Simulation summary

Crystal, Symmetry, Case, Method, Remark, Result, lab value
CdZn3SSe3, R3m, +1% uniaxial strain along [1-100], PBE0@PBE, -, theoretical minimum direct energy gap 2.778 eV, -
LaScB₂O₆, "R3̄, No. 148", +0.75% uniaxial strain along [11-20], GGA-PBEsol, -, atomic volume 11.7 Å³ per atom, -
ordered In₀.₇₅Al₀.₂₅As, "Cm, No. 8", -1% uniaxial strain along [100], TPSS, -, theoretical bandgap 0.16 eV, -
cadmium indium gallium oxide (CdInGaO₄), "Imma, No. 74", -0.75% biaxial strain in the (100) plane, SevenNet-0 (machine-learned potential), -, atomic volume 13.1 Å³ per atom, -
gallium scandium indium nitride (GaSc₄InN₆), "C2/m, No. 12", -, PET-OMAD-S (machine-learned potential), -, ΔH_f -1.35 eV per atom, -
Ge₂Si, "Pm, No. 6", -, r²SCAN, -, theoretical bandgap 0.70 eV, -
ordered GaAs₀.₅Sb₀.₅, "P4̄m2, No. 115", at 0.5 GPa, GGA-PBEsol, doubtful: the gap is so narrow that the bands may be crossed or inverted, theoretical bandgap 0.07 eV, "GaAs0.5Sb0.5 (alloy, F-43m) at ambient pressure: band gap = 0.81 eV"
ordered ZnSe₀.₄Te₀.₆, "R3m, No. 160", +1% biaxial strain in the (10-10) plane, SevenNet-0+D3(BJ) (machine-learned potential), -, strain energy 1.171 meV atom⁻¹; mean in-plane stress (negative in compression) 0.723 GPa, -